Calculated properties

When AgBi₈Sc₇(BO₃)₁₆ in P1, no. 1 is calculated with r2SCANh, the calculated bandgap energy is 1.46 eV. When AgMo6Te6 in C2/m is calculated with r2SCAN+D4, the bulk modulus B is 35 GPa. We ran r²SCAN on the (001) surface of V5B6 in I41/amd and found that its specific surface energy is 3.91 J/m^2. We ran HSE on Sr₃GeO in P6₃/mmc, no. 194 and found that its net magnetization is 0.00 μB per atom. When a L12 TiAl₃(221) slab in Pm3̄m, no. 221 is calculated with GGA-PBEsol, the work function φ is 4.26 eV. When a (101̄0) slab of praseodymium samarium germanide (Pr₃Sm₂Ge₃) in P6₃/mcm, no. 193 is calculated with r²SCAN, the specific surface energy is 1.02 J/m^2. When TlRhO2(OH)2 in P21 is calculated with HSE, the calculated bandgap energy is 1.72 eV. When barium hafnium sulfide (Ba₁₁Hf₅S₂₃) in P1̄, no. 2 (face: (1 -1 0)) is calculated with r2SCAN+rVV10, the mean surface energy of the equilibrium morphology is 0.39 J/m^2, the dominant facet family's share of the equilibrium crystal shape (ECS) area is 59 % and the Wulff shape elongation is 1.03. We ran r2SCAN+rVV10 on beryllium selenide (Be₁₃Se₁₅) in Cm, no. 8 and found that its dominant facet family's share of the equilibrium crystal shape (ECS) area is 60 %. When Ca₆SiO₈ in Fm3̄m, no. 225 is calculated with r²SCAN, the formation energy from the elements is -3.11 eV per atom. We ran r2SCAN+U on Fe₁₅In(CO₃)₁₆ in P1̄, no. 2 and found that its mean atomic volume is 10.0 Å^3/atom. We ran r2SCAN+rVV10 on PdAlTe2 in R-3m and found that its net magnetization is 0.00 μB per atom. When intermetallic CaRhSn₂ in Cmcm, no. 63 is calculated with r²SCAN, the formation energy from the elements is -0.70 eV per atom. We ran r²SCAN on In₂Zr₆C₃S₆ in R3̄, no. 148 and found that its mean atomic volume is 20.2 Å^3/atom. We ran a learned potential, on a structure that the potential relaxed and DFT didn't on La₂HS in R3̄m, no. 166 and found that its MLIP-relaxed volume (no DFT relaxation) is 21.97 Å^3/atom, its E_f (MLIP energy and geometry, not DFT-relaxed) is -1.340 eV per atom and its MLIP energy above competing phases (MLIP-relaxed structure, no DFT relaxation) is 137 meV/atom. When magnesium tin fluoride (MgSnF₆) in P3̄1c, no. 163 is calculated with r2SCAN+rVV10, the mean atomic volume is 12.3 Å^3/atom. We ran r²SCAN on Mg2TaN3 in C2/c and found that its electronic part of the relative permittivity at the r²SCAN level is 5.58. We ran r2SCAN+D4 on a La₆(OH)As₅F(001) slab in P2/m, no. 10 and found that its specific surface energy is 0.12 J/m^2. When a (100) slab of thallium titanium oxide (Tl₄TiO₄) in P4₂/n, no. 86 is calculated with r2SCAN+rVV10, the specific surface energy is 0.23 J/m^2. We ran DD-r2SCANH with spin-orbit coupling on Li₃B₃Te₂O₁₂ in Ia3̄d, no. 230 and found that its DD-r2SCANH minimum direct gap minus fundamental gap is 0.00 eV. When intermetallic NiRh in I4₁/amd, no. 141 is calculated with r²SCAN, the mean atomic volume is 12.4 Å^3/atom. We ran r2SCAN+rVV10 on a (112̄) slab of Ag₂VO₃(OH) in P2₁, no. 4 and found that its specific surface energy is 0.55 J/m^2. When Nb₅Te₂Br₈ in C2/m, no. 12 is calculated with r2SCAN+D4, the mean atomic volume is 25.8 Å^3/atom. When interstitial Cu in Be2B2O5 in P21 is calculated with the study of a defect (r2SCAN, against HSE06's band edges), the formation energy of the defect with the Fermi level at mid-gap, under growth conditions that favour it is 4.58 eV and the formation energy of interstitial Cu at mid-gap, referenced to elemental Cu is 4.58 eV.